DFT results

Within TASK, a Si dangling bond (backed by three C) with N in place of the Si near the interface of SiO2 on the polar faces of 4H-SiC (model 2) (0.8 Å into the 4H-SiC from interface 1, the Si face, (0001), of 4H-SiC against SiO2) (remark: one site in one model; the same calculation in HSE06 missed its lab check) is found to have a defect level (+1/0) above EV of 4H-SiC of 0.45 eV and a defect level (0/-1) above EV of 4H-SiC of 2.71 eV.